compound; space group; case; functional; remark; result
titanium silicon carbide; P6₃/mmc, no. 194; vacancy-mediated germanium diffusion, replacing silicon, with a silicon-site vacancy as its partner; RPBE on r2SCAN geometries; "not checked against measurements; activation energies built on it missed their lab check"; "barrier to migration parallel to the (001) plane 0.69 eV; highest saddle-point energy for solute jumps, relative to the most stable solute–vacancy pair 0.69 eV"
diffusion of the pair of substitutional B and a vacancy on Si sites in bulk C11b MoSi2; -; -; DFT (r2SCAN); not checked against measurements; migration energy 0.61 eV
Al1 N1 Ti2; P6₃/mmc, no. 194; zinc diffusing interstitially; RPBE on r2SCAN geometries; not checked against measurements; "barrier to migration parallel to the (001) plane 0.30 eV; upper bound on the migration barrier for three-dimensional diffusion 6.35 eV; dissolution energy of Zn at the rate-limiting saddle point (reference: bulk zinc) 1.99 eV"
Al3 Ni2; P3̄m1, no. 164; vacancy-mediated calcium diffusion, replacing aluminum, with an aluminum-site vacancy as its partner; RPBE on r2SCAN geometries; "not checked against measurements; activation energies built on it missed their lab check"; "barrier to migration parallel to the (001) plane 2.62 eV; upper bound on the migration barrier for three-dimensional diffusion 2.91 eV; highest saddle-point energy for solute jumps, relative to the most stable solute–vacancy pair 2.62 eV"
molybdenum mononitride; Pnma, no. 62; rhenium diffusing interstitially, a > c > b; PBEsol on r2SCAN geometries; "not checked against measurements; the perfect host can distort, which makes this less sure"; "migration energy along [010] 3.82 eV; upper bound on the migration barrier for three-dimensional diffusion 3.82 eV; dissolution energy of Re at the rate-limiting saddle point (reference: bulk rhenium) 11.91 eV"
Nb; Im-3m; Os migration by the vacancy mechanism, on Nb's site, paired with a vacancy of Nb; DFT (r2SCAN); not checked against measurements; "E_m (3D) 2.13 eV; highest saddle-point energy for solute jumps, relative to the most stable solute–vacancy pair 2.13 eV; solute–vacancy binding energy (positive = attractive) 0.24 eV"
titanium nitride; Fm3̄m, no. 225; vacancy-mediated lanthanum diffusion, replacing titanium, with a titanium-site vacancy as its partner; PBEsol on r2SCAN geometries; "not checked against measurements; activation energies built on it missed their lab check"; "E_m (3D) 3.58 eV; highest saddle-point energy for solute jumps, relative to the most stable solute–vacancy pair 2.33 eV"
iridium oxide; P4₂/mnm, no. 136; vacancy-mediated scandium diffusion, replacing iridium, with an iridium-site vacancy as its partner; RPBE on r2SCAN geometries; "not checked against measurements; activation energies built on it missed their lab check"; "migration energy along [110] 4.02 eV; upper bound on the migration barrier within the (001) plane 4.13 eV; upper bound on the migration barrier for three-dimensional diffusion 4.38 eV; highest saddle-point energy for solute jumps, relative to the most stable solute–vacancy pair 2.08 eV"
zinc-blende ZnS; -; vacancy-assisted diffusion of substitutional aluminum on zinc sites, path: the lowest for long-range travel, charge -1; DFT (r2SCAN); not checked against measurements; "migration barrier 1.50 eV; migration volume ΔV_m = ∂E_m/∂P -4.5 Å3; lowest slope of migration energy vs. tensile biaxial strain in the (001) plane among hop orientations -26 meV/%; rate of change of the diffusion barrier with equibiaxial tensile strain in the (001) plane, highest value over orientations 105 meV/%; smallest signed change in migration barrier per unit tensile strain over all orientations, uniaxial stress along [110] -14 meV/%; maximum strain derivative of the migration barrier over orientations, uniaxial stress along [110] (tensile strain positive) 64 meV/%"
B3 aluminum arsenide; -; vacancy-assisted diffusion of substitutional indium on aluminum sites, path: the lowest for long-range travel, charge -3; DFT (r2SCAN); not checked against measurements; migration barrier 1.93 eV
cubic diamond (carbon); -; vanadium diffusing interstitially, path: the lowest for long-range travel, charge +1; DFT-PBEsol; -; migration barrier 3.02 eV
diffusion of the interstitial O in bulk CoSi2; -; -; r2SCAN+rVV10; the same calculation in r2SCAN missed its lab check; migration energy 1.14 eV
diffusion of the interstitial H along the coincidence interface of tetragonal MoSi2(110) with Ta-terminated WC-type TaN(0001); -; matched at 4:9 surface cells, rotated by 0.1°, TaN strained by 2.8% and 2.5%; DFT (r2SCAN); "this method missed its lab check; an idealized interface"; "migration energy along [1̄11] 0.77 eV; migration activation energy in-plane, at right angles to [1̄11] 0.77 eV; minimum migration barrier over directions, relative to the bulk value 0.41 eV; migration barrier in the easiest direction minus the bulk's, plus the segregation energy -0.70 eV"
tantalum diboride; P6/mmm, no. 191; vacancy-mediated ruthenium diffusion, replacing tantalum, with a tantalum-site vacancy as its partner; optB86b-vdW on r2SCAN geometries; "not checked against measurements; activation energies built on it missed their lab check"; "barrier to migration parallel to the (001) plane 4.66 eV; upper bound on the migration barrier for three-dimensional diffusion 7.65 eV; highest saddle-point energy for solute jumps, relative to the most stable solute–vacancy pair 2.58 eV"
Al3 Ni5; Cmmm, no. 65; aluminum interstitial, with lattice parameters ordered a < b; RPBE; "the same calculation in r2SCAN missed its lab check on diffusion in compounds; its lowest form is Al on Ni's site plus Ni interstitial; a lower path may exist; the path runs obliquely to this direction"; "activation energy for migration along [010] 1.34 eV; total diffusion barrier along the b axis including defect formation, at stoichiometry and 300 °C 4.94 eV"
diffusion of the pair of substitutional Mo and a vacancy on Ni sites along the Σ5 (310)[001] symmetric tilt grain boundary in CsCl-type NiAl; -; -; DFT (r2SCAN); "not checked against measurements; a lower path may exist"; migration energy along [001] 2.34 eV